Computed values

[ωB97X-D3(BJ)] gas-phase conversion of Zn(C2H5)(OH) to Zn(OH)2 via protonolysis by H2O with release of C2H6: Zn-O distance (new bond in the first product) = 1.77 Å, Zn-O Mayer bond order (new bond in the first product) = 1.05, Hirshfeld charge on the Zn in the first product = 0.62 e, H-C distance (new bond in the second product) = 1.10 Å, H-C Mayer bond order (new bond in the second product) = 0.98